| Crystal | Space group | System | Functional | M_tot per cell [μ_B] | Largest on-site spin moment [μ_B] |
|---|---|---|---|---|---|
| CsB₃H₈ (cesium octahydrotriborate) | Cmcm, #63 | Va_B× defect (3-fold site), 72-atom supercell | MS0 | 1 | 0.199 |